{"compound": "ErAsTe", "space_group": "Pnma", "system": "(001) surface, ending in Er over Te, from the bulk band edges", "method": "r2SCAN meta-GGA", "remark": "4f levels left out", "valence band maximum below the vacuum level [eV]": 4.53}
{"compound": "B2 NiAl", "space_group": "No. 221", "system": "(100) surface, terminated by Al over Ni and, on the other side, terminated by Ni over Al", "method": "r2SCAN meta-GGA", "surface energy γ̄ (mean of top and bottom surfaces) [J m-2]": 2.60, "average isotropic surface stress (positive = tensile) [N/m]": 2.2}
{"compound": "yttrium plutonium bromide (YPuBr5)", "space_group": "No. 11", "method": "r2SCAN+rVV10", "heat of formation [eV/atom]": -2.01}
{"compound": "alpha-CsCl", "system": "(110) surface, terminated by CsCl over CsCl", "method": "r2SCAN+rVV10", "energy of occupied surface states above the valence band maximum [eV]": 0.35, "half the trace of the surface stress tensor (tensile positive) [N/m]": 0.3}
{"compound": "Sr5Ge2N6", "space_group": "No. 15", "system": "excess electron self-trapped as a small polaron", "method": "r2SCAN meta-GGA", "remark": "no self-trapped carrier was found", "E_trap [eV]": 0.00}
{"compound": "diamond-cubic Ge", "system": "vacancy-Li pair (V_Ge–Li_i)", "method": "HSE06 hybrid DFT", "remark": "the atom fills the vacancy", "E(0/−) - E_VBM [eV]": 0.07, "E_CBM - E(0/−) [eV]": 0.68, "E(−/2−) - E_VBM [eV]": 0.31, "E_CBM - E(−/2−) [eV]": 0.44, "E(2−/3−) - E_VBM [eV]": 0.46, "E_CBM - E(2−/3−) [eV]": 0.29}
{"compound": "Bi2WO6", "space_group": "Pca21", "system": "interstitial H, in the growth that favours it most", "method": "r2SCAN with HSE06 band edges", "defect formation energy of the +1 charge state for EF at the valence band edge [eV]": -1.77, "defect formation energy of the -1 charge state for EF at the valence band edge [eV]": 4.51}
{"compound": "AlSnSbO6", "space_group": "No. 163", "system": "Si substitutional on Sb (Si_Sb), growth conditions giving the lowest defect formation energy", "method": "r2SCAN with HSE06 band edges", "remark": "further charges may be stable", "defect formation energy of the 0 charge state for EF at the valence band edge [eV]": 2.18, "defect formation energy of the -1 charge state for EF at the valence band edge [eV]": 3.86}
{"compound": "gallium aluminum oxide (GaAlO3)", "space_group": "No. 155", "system": "(01-12) surface, terminated by 2 O over GaAl, from the bulk band edges", "method": "r2SCAN meta-GGA", "electron affinity (EA) [eV]": 2.27}
{"compound": "lanthanum silver silicide (La3Ag4Si4)", "space_group": "No. 71", "system": "(114) surface, terminated by Si over Si and LaAg", "method": "r2SCAN meta-GGA", "half the trace of the surface stress tensor (tensile positive) [N/m]": 0.6}
{"compound": "bismuth indium sulfide (BiIn3S4)", "space_group": "No. 9", "system": "Bi-on-In antisite defect (Bi_In), at (0.03, 0.39, 0.78), Wyckoff 4a", "method": "HSE06 hybrid DFT", "remark": "further charges may be stable; From another starting structure this defect rearranged the whole cell, so a lower form exists, its energies are upper limits, and its levels may be wrong", "E(2+/0) - E_VBM [eV]": 0.82, "E_CBM - E(2+/0) [eV]": 0.39}
{"compound": "CuAlTeS", "space_group": "No. 24", "system": "(101) surface, terminated by Te over Al, from the bulk band edges", "method": "r2SCAN meta-GGA", "valence band maximum below the vacuum level [eV]": 5.10}
{"compound": "beta-Ga2Se3", "system": "F substitutional on Se (F_Se), at (0.13, 0.41, 0.36), Wyckoff 4a", "method": "DD-RSH-CAM", "E(+/−) - E_VBM [eV]": 1.78, "E_CBM - E(+/−) [eV]": 0.74}
{"compound": "europium palladium phosphide (EuPd2P2)", "space_group": "No. 139", "system": "(103) surface, terminated by Pd over P", "method": "r2SCAN meta-GGA", "vacuum work function [eV]": 3.99}
{"compound": "AgGaCr4S8", "space_group": "F-43m", "system": "(110) surface, ending in S (out of CrS) over Cr (out of CrS), S, AgGaCr2S4, S and CrS, from the bulk band edges", "method": "r2SCAN meta-GGA", "valence band maximum below the vacuum level [eV]": 5.94}
{"compound": "chromium molybdenum fluoride (CrMoF6)", "space_group": "No. 148", "system": "(10-14) surface, terminated by F over F and CrMoF2, from the bulk band edges", "method": "r2SCAN+U", "electron affinity (EA) [eV]": 4.14}
{"compound": "ordered Mg0.75Zn0.25O", "space_group": "No. 123", "system": "(111) surface, terminated by ZnO over MgO and, on the other side, terminated by MgO over MgO and MgO", "method": "r2SCAN meta-GGA", "surface energy γ̄ (mean of top and bottom surfaces) [J m-2]": 1.33, "unoccupied surface-state depth (Ec − Ess) [eV]": 1.07, "average isotropic surface stress (positive = tensile) [N/m]": 2.6}
{"compound": "CaGeO3", "space_group": "No. 2", "system": "Sb substitutional on Ge (Sb_Ge), Wyckoff 2i, at 0.15 0.91 0.22 in direct coordinates", "method": "r2SCAN with HSE06 band edges", "remark": "further charges may be stable", "E(+/−) - E_VBM [eV]": 3.58, "E_CBM - E(+/−) [eV]": 1.65}
{"compound": "CsLiSO4", "space_group": "No. 62", "system": "F substitutional on O (F_O), 4c site (0.04, 0.25, 0.58)", "method": "r2SCAN with HSE06 band edges", "remark": "The perfect crystal gains by a distortion that a defect or a carrier set off in another calculation, so it is probably unstable at 0 K, and these numbers are for the undistorted form", "E(0/−) - E_VBM [eV]": 3.74, "E_CBM - E(0/−) [eV]": 3.39}
{"compound": "Sr6Pt(CN2)2N3", "space_group": "No. 18", "system": "(110) surface, terminated by Sr over N, Sr, N and 2 N, from the bulk band edges", "method": "HSE06 hybrid DFT", "valence band maximum below the vacuum level [eV]": 2.54}
{"compound": "pyroxene CaZnGe2O6", "system": "Ca monovacancy (V_Ca)", "method": "r2SCAN with HSE06 band edges", "remark": "further charges may be stable", "ZPL energy for electron capture by the -1 charge state [eV]": 2.98, "Franck-Condon shift dFC for capture of an electron by a center of charge -1 [eV]": 1.15, "average phonon energy ⟨ħω⟩ for electron trapping at a defect of charge -1 [meV]": 59, "lower bound on the HR factor for electron capture at charge -1": 19.6, "classical energy barrier to non-radiative electron capture by the defect in charge state -1 [eV]": 0.73, "luminescence peak if a centre of charge -1 captures an electron radiatively [eV]": 1.83}
{"compound": "bismuth copper sulfide (BiCu3S3)", "space_group": "No. 19", "system": "Cr substitutional on Cu (Cr_Cu), at (0.06, 0.17, 0.6), Wyckoff 4a", "method": "r2SCAN with HSE06 band edges", "E(2+/+) - E_VBM [eV]": 0.33, "E_CBM - E(2+/+) [eV]": 1.38, "E(+/0) - E_VBM [eV]": 0.99, "E_CBM - E(+/0) [eV]": 0.72, "E(0/−) - E_VBM [eV]": 1.45, "E_CBM - E(0/−) [eV]": 0.26}
{"compound": "SrIn3 intermetallic", "space_group": "No. 194", "system": "diffusion of interstitial In, path: the easiest", "method": "r2SCAN on a learned potential's paths", "Em [eV]": 0.08}
{"compound": "lanthanum vanadium oxide (LaVO4)", "space_group": "No. 14", "system": "vanadium-on-La antisite defect", "method": "HSE06 hybrid DFT", "remark": "further charges may be stable", "E(−/2−) - E_VBM [eV]": 4.67, "E_CBM - E(−/2−) [eV]": 0.48}
{"compound": "CuTi2O5", "space_group": "C2/c", "system": "(100) surface, ending in CuO over O, from the bulk band edges", "method": "r2SCAN meta-GGA", "electron affinity (EA) [eV]": 4.96}
{"compound": "tin sulfide (SnS2)", "space_group": "No. 227", "system": "(111) surface, terminated by a half-occupied layer of Sn over 4 S, from the bulk band edges", "method": "HSE06 hybrid DFT", "valence band maximum below the vacuum level [eV]": 6.74, "lab value": "SnS2 (P-3m1): ionisation energy = 6.44 eV (single crystal, 300 K, slight surface contamination, possible band bending, XPS)"}
{"compound": "spinel MgSc2Se4", "space_group": "Fd-3m", "system": "(111) surface, ending in half a plane of Sc over Mg, from the bulk band edges", "method": "r2SCAN meta-GGA", "valence band maximum below the vacuum level [eV]": 5.43}
{"compound": "aluminum tantalum oxide (AlTaO4)", "space_group": "No. 12", "system": "F substitutional on O (F_O), Wyckoff 4i, at 0.14 0 0.03 in direct coordinates", "method": "r2SCAN with HSE06 band edges", "PL FWHM (300 K, hole capture, initial charge 0) [eV]": 0.61}
{"compound": "zinc indium aluminum oxide (ZnInAlO4)", "space_group": "No. 63", "system": "O monovacancy (V_O), 8g site at (0.24, 0.51, 0.25)", "method": "r2SCAN with HSE06 band edges", "remark": "further charges may be stable", "PL FWHM (300 K, hole capture, initial charge 0) [eV]": 0.65}
{"compound": "hcp Ni", "system": "(10-11) surface, terminated by Ni over Ni", "method": "r2SCAN meta-GGA", "vacuum work function [eV]": 4.70, "lab value": "Ni (Fm-3m): work function = 5.22 eV"}
{"compound": "beta-Si3N4", "system": "B-C pair (B_Si–C_N)", "method": "r2SCAN meta-GGA", "lowest obtained energy ΔE_min at 3.11 Å defect spacing and charge -2, measured from the closest-pair configuration [eV]": -0.07, "lowest obtained energy ΔE_min at 3.3 Å defect spacing and charge -2, measured from the closest-pair configuration [eV]": -0.14, "lowest obtained energy ΔE_min at 3.38 Å defect spacing and charge -2, measured from the closest-pair configuration [eV]": -0.18, "lowest obtained energy ΔE_min at 3.58 Å defect spacing and charge -2, measured from the closest-pair configuration [eV]": -0.24}
{"compound": "barium aluminum arsenide (Ba3Al3As5)", "space_group": "No. 167", "system": "Al interstitial (Al_i)", "method": "HSE06 hybrid DFT", "E(3+/2+) - E_VBM [eV]": 0.53, "E_CBM - E(3+/2+) [eV]": 1.42, "E(2+/+) - E_VBM [eV]": 0.55, "E_CBM - E(2+/+) [eV]": 1.40, "E(+/0) - E_VBM [eV]": 1.43, "E_CBM - E(+/0) [eV]": 0.52}